Simulation summary

Q: What does HSE give for Ti on Zr's site next to a vacancy of O in monoclinic ZrO2 [P21/c] (charge -1, spin 1/2, on the O site with 3 Zr at a mean 2.09 Å, about C1 symmetry, nucleus: Zr with 6 O at 2.04 to 2.29 Å, 3.36 Å from the atom with the most spin) (remark: not checked against measurements; the sign means little, as η is near 1)?
A: The C_Q(⁹¹Zr) is 31.5 MHz and the η_Q is 0.96.

Q: What does r2SCAN on HSE06 geometries give for a Lu_Hf-Zr_Hf pair in m-HfO2 (charge 0, spin 1/2, about C1 symmetry, nucleus: Zr with 7 O at 2.01 to 2.27 Å, part of the defect, 3.8 Å from the atom with the most spin)?
A: The C_Q(⁹¹Zr) is -24.4 MHz and the atomic spin population (Voronoi partitioning) is -0.002 electrons.

Q: What does r2SCAN on HSE06 geometries give for F on O's site next to Ti on Hf's site in HfZrO4 [Pc] (polar orthorhombic phase, Hf and Zr in alternate (001) planes, charge +2, spin 1/2, on the O site with 1 Hf and 2 Zr at a mean 2.11 Å, about C1 symmetry, nucleus: Zr with 7 O at 2.02 to 2.36 Å, 2.36 Å from the atom with the most spin) (remark: not checked against measurements)?
A: The C_Q(⁹¹Zr) is -44.4 MHz.

Q: What does HSE give for Zr on Mg's site in MgO [Fm-3m] (charge +1, spin 1/2, about D4h symmetry, nucleus: Zr with 6 O at 2.10 to 2.18 Å, part of the defect and with the most spin) (remark: not checked against measurements)?
A: The C_Q(⁹¹Zr) is -15.7 MHz and the η_Q is 0.00.

Q: What does DD-PBE0 on HSE06 geometries give for the point defect Y_Zr in zircon-type ZrSiO4 (charge +1, spin 1, about C1 symmetry, nucleus: Zr with 8 O at 2.06 to 2.31 Å, 7.08 Å from the atom with the most spin)?
A: The C_Q(⁹¹Zr) is -22.3 MHz and the atomic spin population (Voronoi partitioning) is -0.014 electrons.